Simulation summary

Compound & Space group & Case & Theory & Remark & Result \\
\hline
pristine copper (111) substrate & - & O atom (bonded to Mo) of intact adsorbed MoOCl4, surface coverage 1.14 nm⁻² & r²SCAN on r²SCAN+rVV10 geometries & at best metastable, as a reacted form is lower & Bader charge of O (ground state) -0.72 e \\
encounter complex of Al(CH3)2Cl and SiF2 preceding the gas-phase insertion that yields Al(SiF2CH3)(CH3)Cl & - & in the singlet electronic state & PW6B95-D3(BJ)//ωB97X-D3(BJ) & not checked against measurements & enthalpy at 298 K relative to the separated reactants -82.6 kJ/mol \\
interstitial La in a-SiCN:H with 39 at.% H & - & +1 charge state, average over supercells & DFT-r2SCAN & not checked against measurements; the glass is a bond-switching model; a lower path may be missing & barrier to migrate 10 Å from its lowest site 4.14 eV \\
Si(100)-2×1:H, with a single H on every dimer atom & - & HfCl4 adsorbed, cell footprint 1.18 nm² & HSE06-D3(BJ)//r²SCAN+rVV10 & not checked against measurements & molecular adsorption energy (negative if bound) -0.69 eV \\
clean (0001) surface of ruthenium & - & reaction [C6H17N2Si]* + Ru(tmm)(CO)3 → [C6H17N2Si]Ru(tmm)(CO)2* + CO (Ru(tmm)(CO)3 = tricarbonyl(trimethylenemethane)ruthenium) at a full inhibitor layer of bis(dimethylamino)dimethylsilane (bound by SiMe2(NMe2)2 → SiC6H17N2* + ½ H2; 1.9 per nm²), A = 1.57 nm², P = 10 Pa & transition-state theory on optB88-vdW//r²SCAN+rVV10 & not checked against measurements; an unconfirmed saddle; with estimated vibrations & log10 of the net rate per site in s⁻¹, ignoring competing reactions (150 °C) -16.1; log10 of the net rate per site in s⁻¹, ignoring competing reactions (250 °C) -13.3; log10 of the net rate per site in s⁻¹, ignoring competing reactions (350 °C) -11.3 \\
zinc-blende SiGe & - & nearest-neighbor P_Ge–Ga_Si pair, ordered alloy, lowest-energy configuration for each charge state & DD-r²SCAN & not checked against measurements & relaxation volume (charge 0) -2.5 Å³; slope of the formation energy with tensile biaxial strain in the (001) plane (charge 0) 18 meV/%; slope of the formation energy with tensile strain under uniaxial stress along [110] (charge 0, minimum over orientations) 8 meV/%; slope of the formation energy with tensile strain under uniaxial stress along [110] (charge 0, maximum over orientations) 9 meV/% \\
monoclinic β-Ga2O3 (C2/m) with 2.5% of the Ga atoms replaced by Ti (9.5×10²⁰ cm⁻³) & - & periodic supercell, dopant charge state q = 0, site next to 6 O, undoped r2SCAN cell parameters, SOC not included & DFT-r2SCAN & not checked against measurements; dopant states pin the Fermi level, so the carrier count is an estimate & Fermi level above the conduction band edge (undoped host with as many electrons in rigid bands) 0.337 eV; density of states at the Fermi level (undoped host with as many electrons in rigid bands) 6.5e+20 per eV per cm³ \\
AlMe2Cl adsorbed on fluorinated β-Ga2O3(010), with 2.9 terminal F and 8.7 bridging F per nm² & - & coverage 0.73 × 10¹⁴ cm⁻², molecular state & RPBE-D3//r²SCAN+rVV10 & not checked against measurements; counts from the monomer, though the vapour can be largely dimers; the surface is metastable, as it has a lower form; at best metastable, as a reacted form is lower in r2SCAN+rVV10 & adsorption energy (negative if bound) -1.69 eV \\
H_i in low-density a-InGaZnO4 (ρ = 5.53 g/cm³) & - & N = 168 atoms, sample 6, E_F − E_CBM = 0, with respect to ½H2 & DFT-r2SCAN & a learned potential made the glass; not checked against measurements; includes a lasting rearrangement of the glass & formation energy at the most stable site (charge -1, as a hydroxyl beside two trapped electrons) -0.11 eV \\
Sr adatom on pristine freestanding monolayer h-BN & - & - & RPBE on r²SCAN+rVV10 geometries & the same calculation in r2SCAN+rVV10 missed its lab check & binding energy (at its deepest site, against the free atom, positive if bound) -0.13 eV; energy relative to the free atom (at the transition state for passing through) 8.88 eV \\
HCl adsorbed on bare TiN(111), ending in Ti & - & coverage 1.08 per nm², intact & vdW-DF2 & the same calculation in r2SCAN+rVV10 missed its lab check; at best metastable, as a reacted form is lower in r2SCAN+rVV10 & adsorption energy (negative if bound) -0.24 eV \\
rock-salt MgO with 1 Be for Mg in 16 formula units & - & (111) film clamped to the lattice of TiN, space group Cm & DD-PBE0 on r²SCAN+rVV10 geometries & not checked against measurements & theoretical band gap 7.64 eV \\
InH(NH2) + H channel of gas-phase InH2(NH2) dissociation & - & - & B2GP-PLYP-D3(BJ)//ωB97X-D3(BJ) & not checked against measurements & bond dissociation energy at 0 K 2.97 eV \\
N2H4 adsorbed on α-cristobalite SiO2(101) with 4.9 single silanols per nm² & - & coverage 0.61 per nm², intact & r²SCAN+rVV10 & - & deformation energy of the surface 0.30 eV; deformation energy of the adsorbate 0.04 eV; interaction energy of the deformed adsorbate and surface -1.27 eV; nonlocal dispersion term of the adsorption energy -0.14 eV; zero-point energy change on adsorption 0.10 eV; highest harmonic wavenumber of the adsorbate 3562 cm-1 \\
gas-phase reaction HfCp2Cl2 + Si(OH)(NH2)3 → Hf(OSi(NH2)3)CpCl2 + CpH & - & second reactant: a molecular model of a silanol on nitride; surface modeled: silicon nitride & ωB97X-D3(BJ) & - & Hf-O distance (new bond in the first product) 1.92 Å; Hf-O Mayer bond order (new bond in the first product) 1.09; Hirshfeld charge on the Hf in the first product 0.64 e; H-C distance (new bond in the second product) 1.11 Å; H-C Mayer bond order (new bond in the second product) 0.92 \\
freestanding HfO2 thin film with (111) surfaces and 5 cation layers derived from the cubic P-43m structure & - & 2 O removed per 44 Å² of each surface, with 2 F added in place of each & PBEsol on r²SCAN+rVV10 geometries & not checked against measurements & energy of the crystal that it was cut from relative to the bulk monoclinic (P21/c) phase 155.8 meV per cation \\
TiO2 in the rutile structure with Sc on 2 of the Ti sites and 1 O site left vacant in 8 formula units & - & 0% biaxially strained (001) film, most stable arrangement identified, orthorhombic Imm2 & DFT-PBEsol & not checked against measurements & lowest zone-center optical phonon (23-atom cell, no LO-TO splitting) 110 cm-1; highest zone-center optical phonon (23-atom cell, no LO-TO splitting) 815 cm-1 \\
unsupported w-AlN(0001) film (P6_3mc, 3 cation layers) & - & bare, faces named by its polarization as cut & one-shot HSE06 on r²SCAN+rVV10 orbitals and geometries & not checked against measurements; the film left that phase as it relaxed, and what it became depends on the search & excess energy per surface area (mean of both faces, relative to the crystal) 1.777 J/m²; energy relative to the bulk wurtzite (P63mc) phase 616.0 meV per cation \\
amorphous Al2O3 film surface with an areal OH density of 7.2/nm² & - & reaction O-H* + SiHCl3 → O-SiHCl2* + HCl, A = 1.11 nm², P = 10 Pa & transition-state theory on r²SCAN+rVV10 & not checked against measurements; one patch of a glass that a learned potential made; other bonds change too; the slab has a lower form & Arrhenius activation energy of desorption of the gaseous product (250 °C) 0.36 eV; log10 of the prefactor of desorption of the gaseous product in s⁻¹ (250 °C) 14.7; log10 of the rate constant of desorption of the gaseous product in s⁻¹ (250 °C) 11.2 \\
wurtzite ZnO & P63mc & N on O's site next to a vacancy of O, charge 0, spin 1/2, about Cs symmetry, nucleus: O with 4 Zn at 1.97 to 1.99 Å, 3.78 Å from the atom with the most spin & PBEsol on HSE06 geometries & this charge is never the stable one & isotropic ¹⁷O hyperfine coupling a -17.1 MHz; axial ¹⁷O hyperfine coupling b (A∥ = a + 2b) -3.82 MHz; quadrupole coupling eQVzz/h of ¹⁷O -0.65 MHz; net spin on the atom (in its Voronoi cell) 0.027 electrons \\
m-Hf0.5Zr0.5O2 (-101) slab in vacuum (P21/c, 8 cation layers) & - & alternate-plane Hf/Zr ordering, ε_biaxial = +1.5%, bare surfaces & r²SCAN+rVV10 & this method missed its lab check & change from the bulk in the spacing between cation layers 1 and 2 (counted from the surface, mean of both faces) -12.5 %; change from the bulk in the spacing between cation layers 2 and 3 (counted from the surface, mean of both faces) -6.2 %; change from the bulk in the spacing between cation layers 3 and 4 (counted from the surface, mean of both faces) 1.7 %; change from the bulk in the spacing between cation layers 4 and 5 (counted from the surface, mean of both faces) -4.3 % \\
gas-phase dissociative electron attachment e⁻ + MgH(iPr) → Mg(iPr) + H⁻ & - & - & r²SCAN-D4//ωB97X-D3(BJ) & not checked against measurements & thermochemical threshold energy at 0 K 2.06 eV \\
gaseous HfI3 & - & name: hafnium triiodide & binary-encounter-Bethe (BEB) theory on Hartree-Fock orbitals with an ωB97M-V threshold & not checked against measurements; Hartree-Fock's electronic state may differ from DFT's & electron-impact ionization rate coefficient (Maxwellian electrons, kT = 2 eV) 1.1e-15 m³/s; electron-impact ionization rate coefficient (Maxwellian electrons, kT = 3 eV) 7.5e-15 m³/s; electron-impact ionization rate coefficient (Maxwellian electrons, kT = 5 eV) 4.1e-14 m³/s; electron-impact ionization rate coefficient (Maxwellian electrons, kT = 10 eV) 1.8e-13 m³/s \\
InP & - & H_i diffusion, path: the lowest for long-range travel, charge +1 & DFT-HSE06 & - & migration barrier 1.01 eV \\
cleavage of bromine from surface-bound AlH(CH3)Br, with AlH(CH3) and Br both staying adsorbed, on Al3Ta(110) terminated by aluminum & - & - & RPBE//rev-vdW-DF2 & no saddle was found on the path; the top lies below the separated reactants or products & energy of the proposed path's top above the adsorbed reactant 0.28 eV; energy of the proposed path's top relative to the gas-phase reactant -1.09 eV \\
gas-phase reaction Ru(dmpd)2 + Si(NH2)4 → Ru(NHSi(NH2)3)(dmpd) + Hdmpd & - & second reactant: a molecular model of an amino group; surface modeled: silicon nitride; Hdmpd: 2,4-dimethyl-1,3-pentadiene, dmpd: 2,4-dimethylpentadienyl & transition-state theory with Eckart tunneling on ωB97M-V//ωB97X-D3(BJ) & not checked against measurements & log10 of the reaction probability per collision (100 °C, high-pressure limit) -18.8; log10 of the reaction probability per collision (200 °C, high-pressure limit) -16.2; log10 of the reaction probability per collision (300 °C, high-pressure limit) -14.5; log10 of the reaction probability per collision (400 °C, high-pressure limit) -13.3 \\
gas-phase DEA reaction FeH2(CO)2 + e⁻ → FeH(CO)2⁻ + H & - & - & B2GP-PLYP-D3(BJ)//ωB97X-D3(BJ) & not checked against measurements & thermochemical threshold energy at 0 K 1.12 eV \\
gas-phase reaction Si(NCO)4 + NH3 → Si(NCO)3(NH2) + HNCO & - & - & ωB97M-V//PBE0-D3(BJ) & not checked against measurements; the barrier from the reactants' complex may be much higher & activation enthalpy at 298 K (one step, from separated reactants) 94.5 kJ/mol; Gibbs energy of activation at 298 K and 1 bar (one step, from separated reactants) 145 kJ/mol; Gibbs energy of activation at 500 K and 1 bar (one step, from separated reactants) 178 kJ/mol; Gibbs energy of activation at 700 K and 1 bar (one step, from separated reactants) 211 kJ/mol \\
2H-MoSe2 (space group P63/mmc) with N replacing 2.08% of the Se atoms (6.7×10²⁰ cm⁻³) & - & bulk layered compound, periodic impurities in the neutral charge state, lattice vectors from r2SCAN+rVV10 before doping, SOC off & TASK on r²SCAN+rVV10 geometries & not checked against measurements; its carriers are neither clearly free nor bound & shift of the conduction band edge on doping (aligned at the host's cores) 0.059 eV; spectral weight kept by the conduction band edge 91 %; share of the conduction band edge on N 0.2 %; spin splitting of the conduction band edge (minority minus majority) 0.013 eV \\
wurtzite BeO & P63mc & In on Be's site & r²SCAN with HSE06 band edges & the host's gap may be too narrow; this method missed its lab check & transition level above valence band (+1/0) 6.45 eV; transition level below conduction band (+1/0) 3.11 eV; transition level above valence band (0/-1) 6.80 eV; transition level below conduction band (0/-1) 2.77 eV \\
an O vacancy in a stack of amorphous Al2O3 between W(110) electrodes & - & 5.8 Å from the electrode's outer plane at interface 1, in the amorphous Al2O3, at a site bonded to 4 Al, 8.8×10¹³ per cm² & DFT-HSE06 & one site in one model; not checked against measurements & formation energy at the electrode's Fermi level (against O2 molecules) 6.50 eV; scavenging energy to move this site's O into the electrode (negative if favourable) (between the electrode's inner atoms) 7.21 eV \\
cubic Ir & Fm-3m, no. 225 & [111] tensile test at a constant confining pressure of 8 GPa, other stresses relaxed, stress and strain measured from the hydrostatically compressed state & DFT-PBEsol & past the first instability in r2SCAN & true tensile stress (at 10% tensile strain) 50.3 GPa; true tensile stress (at 12.5% tensile strain) 55.2 GPa; true tensile stress (at 15% tensile strain) 57.5 GPa; true tensile stress (at 17.5% tensile strain) 58.5 GPa; true tensile stress (at 20% tensile strain) 58.5 GPa; true tensile stress (at 22.5% tensile strain) 57.2 GPa \\